First-principles data

- Mg2Cr3TiS8 in No. 166: r2SCAN magnetic moment 0.71 μB/atom
- Na2NbH6 in No. 139: r2SCAN magnetic moment 0.00 μB/atom
- Li3Cr4O8 in No. 166: r2SCAN+U magnetic moment 0.00 μB/atom
- K3Au3Sb2 in No. 166: PBEsol magnetic moment 0.00 μB/atom
- Tl3PmSe3 in P21/m: r2SCAN+rVV10 (remark: 4f moments left out) magnetic moment 0.00 μB/atom
- Mg3Ni in No. 136: revTPSS magnetic moment 0.00 μB/atom
- ScCuSi in No. 189: r2SCAN magnetic moment 0.00 μB/atom
- MnGe2Se4 in Pnma: r2SCAN+rVV10 magnetic moment 0.00 μB/atom
- NaFe6Ge6 in No. 71: r2SCAN magnetic moment 0.00 μB/atom
- Th3As2N2 in No. 166: r2SCAN magnetic moment 0.00 μB/atom
- ZrCoGe in No. 62: r2SCAN magnetic moment 0.00 μB/atom
- LiGeF5 in C2/c: r2SCAN magnetic moment 0.00 μB/atom
- ordered Ba1.5Sr0.5CaMoO6 in No. 115: r2SCAN magnetic moment 0.00 μB/atom
- ZnC5PO3NH6Cl2 in No. 14: r2SCAN+D4 magnetic moment 0.00 μB/atom
- B-Ta2O5 in C2/c: r2SCAN magnetic moment 0.00 μB/atom
- LaYO2(O2) in No. 8: HSE06 magnetic moment 0.00 μB/atom